DFT results

Formula  Space group  Case  Method  Remark  Base-10 logarithm of the mass-action constant for pair formation at 100 °C (dilute solution, concentrations per host atom)  Base-10 logarithm of the mass-action constant for pair formation at 400 °C (dilute solution, concentrations per host atom)
cubic Al  Fm-3m, cubic  Cu on one Al site paired with F displaced from the center of a second, vacant Al site, periodic simulation cell of 108 sites  PBEsol on rescaled r²SCAN geometries  not checked against measurements; may include binding to the vacancy beside F; may not be converged with the k-mesh; only an order of magnitude, with no vibrational entropy  1.8  1.6
cubic Mo  Im-3m, cubic  Mn_Mo + H_i defect complex, periodic simulation cell of 108 sites  PBEsol on rescaled r²SCAN geometries  not checked against measurements; the functionals find different magnetic states; only an order of magnitude, with no vibrational entropy  4.6  2.8
Ru  P63/mmc  defect pair of interstitial hydrogen and off-center fluorine substituting for ruthenium, 96-site supercell  PBEsol on rescaled r²SCAN geometries  not checked against measurements; may include binding to the vacancy beside F; the interaction reaches far, so further shells and periodic images may matter; only an order of magnitude, with no vibrational entropy  6.8  4.1
cubic Cu  Fm-3m, cubic  Co_Cu + N_i defect complex, periodic simulation cell of 108 sites  RPBE on rescaled r²SCAN geometries  not checked against measurements; the functionals find different magnetic states; only an order of magnitude, with no vibrational entropy  9.6  5.7
RuAl  Pm-3m  Ti-H pair (Ti on Al's site and interstitial H), CsCl type structure, 108-site supercell  RPBE on rescaled r²SCAN geometries  not checked against measurements; only an order of magnitude, with no vibrational entropy  2.5  1.7
cubic Co  Fm-3m, cubic  Mn_Co + O_i defect complex, periodic simulation cell of 108 sites  RPBE on rescaled r²SCAN geometries  not checked against measurements; the functionals find different magnetic states; only an order of magnitude, with no vibrational entropy  3.8  2.4